DFT results

Formula & Space group & Method & Result \\
\hline
C24H37AuCl4O10 & #2 & r²SCAN+rVV10 & gold 5d occupation number per atom 9.0; centroid of the occupied Au 5d PDOS (E_VBM = 0) -5.10 eV; hydrogen 1s occupation number per atom 0.7; centroid of the occupied H 1s PDOS (E_VBM = 0) -6.16 eV; carbon 2p occupation number per atom 2.8; centroid of the occupied C 2p PDOS (E_VBM = 0) -5.60 eV \\
NbPd2Pt4 & #12 & r2SCAN meta-GGA & niobium 4d occupation number per atom 4.0; centroid of the occupied Nb 4d PDOS (E_F = 0) -3.44 eV; palladium 4d occupation number per atom 9.2; centroid of the occupied Pd 4d PDOS (E_F = 0) -3.35 eV; platinum 5d occupation number per atom 8.9; centroid of the occupied Pt 5d PDOS (E_F = 0) -3.45 eV \\
NiNp3O10 & P-1 & r²SCAN+U & nickel 3d occupation number per atom 8.1; centroid of the occupied Ni 3d PDOS (E_VBM = 0) -2.58 eV; neptunium 6d occupation number per atom 1.6; centroid of the occupied Np 6d PDOS (E_VBM = 0) -3.63 eV; neptunium 5f occupation number per atom 3.6; centroid of the occupied Np 5f PDOS (E_VBM = 0) -1.76 eV \\
C17H8AgF3N2O3S & #2 & r²SCAN+rVV10 & silver 4d occupation number per atom 9.8; centroid of the occupied Ag 4d PDOS (E_VBM = 0) -1.62 eV; carbon 2p occupation number per atom 2.7; centroid of the occupied C 2p PDOS (E_VBM = 0) -5.08 eV; oxygen 2p occupation number per atom 4.9; centroid of the occupied O 2p PDOS (E_VBM = 0) -3.48 eV \\
ordered Na0.5Li0.5CdCl3 & #146 & r2SCAN meta-GGA & cadmium 4d occupation number per atom 10; centroid of the occupied Cd 4d PDOS (E_VBM = 0) -6.37 eV; chlorine 3p occupation number per atom 5.7; centroid of the occupied Cl 3p PDOS (E_VBM = 0) -1.13 eV \\
Sc4SnO & #15 & r2SCAN meta-GGA & scandium 3d occupation number per atom 1.8; centroid of the occupied Sc 3d PDOS (E_F = 0) -1.31 eV; tin 5s occupation number per atom 1.5; centroid of the occupied Sn 5s PDOS (E_F = 0) -7.68 eV; tin 5p occupation number per atom 3.2; centroid of the occupied Sn 5p PDOS (E_F = 0) -2.61 eV \\
Zr2TiIr9 & #123 & r2SCAN meta-GGA & zirconium 4d occupation number per atom 3.1; centroid of the occupied Zr 4d PDOS (E_F = 0) -3.26 eV; titanium 3d occupation number per atom 2.8; centroid of the occupied Ti 3d PDOS (E_F = 0) -2.56 eV; iridium 5d occupation number per atom 7.9; centroid of the occupied Ir 5d PDOS (E_F = 0) -3.11 eV \\
La4Cu2Au5 & #10 & r2SCAN meta-GGA & gold 5d occupation number per atom 9.6; centroid of the occupied Au 5d PDOS (E_F = 0) -5.02 eV \\